Calculated properties

[hybrid DFT (HSE06)] Na2UO4 in Pbam, +3% shear strain between [100] and [010]: calculated band-gap energy = 3.86 eV
[DFT (r2SCAN)] Ca5Ga2N4 in Cmce: lattice parameter a = 4.850 Å, lattice constant b = 11.13 Å, c lattice constant = 14.29 Å, mass per unit volume = 3.406 g/cm^3, avg. NN distance rNN = 2.177 Å; vs observed: Ca5Ga2N4 (phase not stated): density = 3.42 g/cm³ (orthorhombic, X-ray density)
[PET-OMAD-S (machine-learned potential)] monoclinic Al2GaInBSb5 in Cm, monoclinic: mean atomic volume = 27.3 Å^3/atom
[hybrid DFT (HSE06)] L12 In3U (remark: not the ground state): compression modulus = 67 GPa